the aqueous equilibrium [SnF2(OH)2(H2O)2] ⇌ [SnF2(OH)3(H2O)]⁻ + H⁺; ωB97M-V/SMD//B3LYP-D4 with no outer waters and a literature proton hydration energy (remark: this method missed its lab check; the method's mean absolute error on like measurements is 4.1 log units); pKa at 25 °C: 1.2; standard Gibbs energy of reaction at 25 °C: 6.9 kJ/mol
dissociation of [Ga(NH2OH)(H2O)5]³⁺ into [Ga(NH2OH)(OH)(H2O)4]²⁺ and H⁺ in water, ligand, in any protonation state: hydroxylamine; LC-ωPBE-D3(BJ)/SMD//B3LYP-D4 with no outer waters and a literature proton hydration energy (remark: the same calculation in ωB97M-V/SMD missed its lab check; the method's mean absolute error on like measurements is 4.1 log units); pKa at 25 °C: -1.8